Computed values

LDA on r²SCAN+rVV10 geometries predicts that a free-standing (001) film of 6 cation layers cut from antipolar orthorhombic (Pbca) HfO2 (indexed on a 10.0 × 5.2 × 5.0 Å cell, with 5 H2O taken up on each face per 52 Å² cell) (remark: not checked against measurements) has an E_form from bulk monoclinic P21/c and free molecular H2O at 0 K of -145.2 meV per cation and a ΔE_bulk of the parent phase relative to the m-phase (P21/c) of 28.9 meV per cation.

r²SCAN+rVV10 predicts that a vacuum-separated Hf0.5Zr0.5O2 (001) slab containing 6 cation planes and constructed from the nonpolar orthorhombic structure (space group Pbcn) (hkl relative to a 5.0 Å × 5.7 Å × 5.2 Å cell, alternating Hf and Zr cation planes, each surface covered with 2 H2O per 28 Å² cell) (remark: not checked against measurements) has an E_form from bulk monoclinic P21/c and free molecular H2O at 0 K of 70.0 meV per cation and a ΔE_bulk of the parent phase relative to the m-phase (P21/c) of 131.8 meV per cation.